First-principles data

monoclinic As2Se3 (space group P21/c), P on Se's site, on the 4e site with 2 As neighbours at a mean 2.41 Å | HSE06 hybrid DFT | nearest-neighbour P–Se distance, charge state +1 2.27 angstrom | Δr(P) from the lattice site, q = +1 0.36 angstrom | nearest-neighbour P–As distance, charge state -1 2.29 angstrom | Δr(P) from the lattice site, q = -1 0.40 angstrom
zinc-blende boron nitride, boron self-interstitial, charge 0, spin 1/2, about C2v symmetry, nucleus: B with 4 N at 1.52 to 1.57 Å, 3.55 Å from the atom with the most spin, mean of 4 alike | HSE06 hybrid DFT (remark: in a test radical the isotropic part was over 25% off the all-electron value) | smallest-magnitude ¹¹B A-tensor principal component 3.60 MHz | intermediate-magnitude principal value of the ¹¹B hyperfine tensor 3.68 MHz | ¹¹B principal hyperfine component A$_{zz}$ (largest in magnitude) 6.03 MHz | part of the ¹¹B hyperfine constant a$_{iso}$ due to core-electron spin polarization -0.51 MHz
antipolar orthorhombic (Pbca) ZrO2 with Si on 6.25% of the cation sites, with the dopants filling adjacent cation planes in turn, normal to the polar phase's c axis, fully relaxed Zr$_{30}$Si$_{2}$O$_{64}$ supercell | DFT (PBEsol) (remark: not checked against measurements) | E − E_Pca2_1 -1.5 meV per formula unit
Cu2O(100) with 5.6 bridging OH per nm² (a model of copper's native oxide), reaction RuCp2 → C10H9Ru* + H* (by C-H scission, and then H2O leaves to the gas, taking the surface's OH with it; RuCp2 = bis(cyclopentadienyl)ruthenium), 1.43 nm² cell, gas at 10 Pa | transition-state theory on rev-vdW-DF2//r2SCAN+rVV10 (remark: this method missed its lab check on sticking probabilities; a lower path may exist; an upper limit) | lg(r$_{net}$ / s⁻¹) per site, competing pathways excluded, T = 150 °C -8.6 | lg(r$_{net}$ / s⁻¹) per site, competing pathways excluded, T = 250 °C -6.9 | lg(r$_{net}$ / s⁻¹) per site, competing pathways excluded, T = 350 °C -5.7 | lg(r$_{net}$ / s⁻¹) per site, competing pathways excluded, T = 450 °C -4.8
gas-phase reaction HfF(NMe2)3 → Hf(NMe2)3 + F | PBE0-D3(BJ) | initial-state Hf-F bond length for the ligand that is lost 1.934 angstrom | total Mayer-Wiberg bond order to the leaving ligand 0.74 | relaxed force constant of the dissociating bond 345 N/m | Bader fragment charge of the leaving ligand before dissociation -0.76 e | electronic bond dissociation energy without fragment relaxation 682 kJ mol⁻¹
non-crystalline In–Ga–Zn oxide with [In]:[Ga]:[Zn] = 1:1:4, O atom (bonded to 4 Zn at 1.90 to 2.01 Å), quenched, defect-free, sample ID 3 | LAK on r2SCAN geometries (remark: such values missed their lab check; a learned potential made the glass) | ¹⁷O C_Q -1.28 MHz
bulk La$_{2}$O$_{3}$ crystal (space group P-3m1), etch reaction 1/2 La2O3(s) + 3 Hhfac(g) → La(hfac)3(g) + 1.5 H2O(g) | rev-vdW-DF2//r2SCAN+rVV10 (remark: only r2SCAN+rVV10 has a lab check's verdict) | ΔE$_{overall}$ per atom removed -0.78 eV
amorphous Al2O3, reaction Al-O + CH3OH → Al-OCH3 + H-O of one molecule with one Al-O bond, at one 1.91 Å bond picked as typical, with the attacked Al bonded to 5 O, and the leaving O to 4 Al at angles of 91°, 92° and 156° to the bond, at the transition state | r2SCAN+rVV10 (remark: a learned potential made the glass; other bonds change too; the attacked bond doesn't fully break) | imaginary frequency (rest of the glass fixed) 1134 1/cm | d(Al–O) between the attacked and leaving atoms 1.90 angstrom | Al–O_mol distance at the attacked Al 1.94 angstrom | d(O_molecule–H_transferred) 1.17 angstrom | distance between the leaving O and the transferred H 1.34 angstrom
a-SiO$_{2}$ slab with 4.1 surface OH per nm², reaction [C4H12NSi]* + Mo(C6H6)2 → [C4H12NSi]Mo(C6H6)* + C6H6 at a full inhibitor layer of bis(dimethylamino)dimethylsilane (bound by SiMe2(NMe2)2 + H* → SiC4H12N* + C2H7N; 2.1 per nm²), supercell area of 1.45 nm² | r2SCAN+rVV10 (remark: not checked against measurements; a structure isn't fully relaxed; one patch of a glass that a learned potential made; the slab has a lower form) | ΔE$_{rxn}$ (separated reactants → separated products) 1.95 eV
[Fe(C$_{2}$H$_{3}$N$_{3}$)(OH)(H$_{2}$O)$_{4}$]²⁺ complex in water, octahedral, sextet, ligand bound by 1 ring N, protonated at ring N; ligand, in any protonation state: 1,2,3-triazole | ωB97M-V/SMD//B3LYP-D4 with 12 explicit outer waters | combined IAO charge of all outer-sphere H2O molecules 0.54 e
anatase TiO2, (100) film at +1% biaxial strain, space group Imma, the ideal anatase cell's axes | r2SCAN+rVV10 (remark: not checked against measurements) | a 3.743 angstrom | b lattice parameter 3.813 angstrom | unit cell parameter c 9.623 angstrom | V$_{cell}$/Z 34.34 Å^3
gaseous RuOI, name: iodooxoruthenium | ωB97M-V//ωB97X-D3(BJ) (remark: a ground state's spin is unsure) | energy of the relaxed anion relative to the anion at the neutral geometry -0.39 eV